Calculated properties

When a substrate-free layer, 1.9 nm thick, parallel to the (111) plane of Ag in Fm3̄m (conduction along [12̄1] at 300 K, 8 atomic planes thick) is calculated with PBEsol on rescaled r²SCAN geometries (remark: not checked against measurements), the ballistic conductance per width (Fermi level shifted by -0.2 eV) is 20.2 G₀/nm, the ballistic conductance per width (Fermi level shifted by -0.1 eV) is 20.5 G₀/nm, the ballistic conductance per width (Fermi level shifted by +0.1 eV) is 21.1 G₀/nm and the ballistic conductance per width (Fermi level shifted by +0.2 eV) is 21.3 G₀/nm. We ran PBEsol on rescaled r²SCAN geometries on a free-standing 1.16 nm thick (100) film of Ir in Fm-3m (6 atomic layers, with 6.7 N atoms/nm² adsorbed in an ordered layer on the top face, 300 K, current along [001]) (remark: not checked against measurements) and found that its ballistic conductance per width (Fermi level shifted by -0.2 eV) is 19.8 G₀/nm, its ballistic conductance per width (Fermi level shifted by -0.1 eV) is 18.6 G₀/nm, its ballistic conductance per width (Fermi level shifted by +0.1 eV) is 21.1 G₀/nm and its ballistic conductance per width (Fermi level shifted by +0.2 eV) is 21.3 G₀/nm. When a substrate-free layer, 0.34 nm thick, parallel to the (110) plane of AlPt in P2₁3 (6 atomic layers thick, Al outermost and Al/Pt second on each side, 0.65 Å apart before relaxation, current in the [11̄0] direction at 300 K) is calculated with PBEsol + non-self-consistent spin-orbit coupling on rescaled r²SCAN geometries (remark: not checked against measurements), the ballistic conductance per width is 2.35 G₀/nm, the ballistic conductance per cross-sectional area is 0.529 ×10¹⁵ S/m², the ratio to the bulk's ballistic conductance per area is 2.65 and the ratio to the bulk's conductivity (at the same constant relaxation time) is 2.01. We ran RPBE on rescaled r²SCAN geometries on a substrate-free layer, 0.78 nm thick, parallel to the (111) plane of AlRu in Pm3̄m (9 atomic layers thick, Al-terminated top and bottom, top side covered with 6.5 ordered O adatoms per nm², current in the [12̄1] direction at 300 K) (remark: not checked against measurements) and found that its ballistic conductance per width is 5.44 G₀/nm, its ballistic conductance per cross-sectional area is 0.537 ×10¹⁵ S/m², its ratio to the bulk's ballistic conductance per area is 0.403, its ratio to the bulk's conductivity (at the same constant relaxation time) is 0.226 and its ratio to the clean film's ballistic conductance (along the same crystal direction) is 1.04. We ran PBEsol + non-self-consistent spin-orbit coupling on rescaled r²SCAN geometries on a substrate-free layer, 1.17 nm thick, parallel to the (110) plane of Nb in Im3̄m (conduction along [001] at 300 K, 5 atomic planes thick) (remark: not checked against measurements) and found that its ballistic conductance per width is 24.8 G₀/nm, its ballistic conductance per cross-sectional area is 1.66 ×10¹⁵ S/m², its ratio to the bulk's ballistic conductance per area is 0.839 and its ratio to the bulk's conductivity (at the same constant relaxation time) is 0.781. We ran PBEsol on rescaled r²SCAN geometries on a free-standing 0.52 nm thick (100) film of TaAs in I41md (3 atomic layers, 300 K, current along [010]) (remark: not checked against measurements) and found that its ballistic conductance per width is 3.21 G₀/nm, its ballistic conductance per cross-sectional area is 0.485 ×10¹⁵ S/m², its ratio to the bulk's ballistic conductance per area is 12.0 and its ratio to the bulk's conductivity (at the same constant relaxation time) is 5.77. When a substrate-free layer, 0.44 nm thick, parallel to the (100) plane of CoSi in P2₁3 (slab of 8 atomic layers ending in Co/Si on each side, both truncated 1.32 Å above the next Co/Si plane, 300 K, current flow along the in-plane <100> axis of lower conductance) is calculated with r2SCAN (remark: not checked against measurements; magnetic here, unlike the bulk, perhaps spuriously; functionals differ widely on its moments), the ballistic conductance per width (Fermi level shifted by -0.2 eV) is 1.33 G₀/nm, the ballistic conductance per width (Fermi level shifted by -0.1 eV) is 1.20 G₀/nm, the ballistic conductance per width (Fermi level shifted by +0.1 eV) is 1.08 G₀/nm and the ballistic conductance per width (Fermi level shifted by +0.2 eV) is 1.76 G₀/nm. When a free-standing 3.04 nm thick (110) film of NiAl in Pm-3m (15 atomic layers, with 8.6 F atoms/nm² adsorbed in an ordered layer on the top face, 300 K, current along [001]) is calculated with RPBE on rescaled r²SCAN geometries (remark: not checked against measurements), the ballistic conductance per width is 32.6 G₀/nm, the ballistic conductance per cross-sectional area is 0.817 ×10¹⁵ S/m², the ratio to the bulk's ballistic conductance per area is 0.846, the ratio to the bulk's conductivity (at the same constant relaxation time) is 0.678 and the ratio to the clean film's ballistic conductance (along the same crystal direction) is 0.882.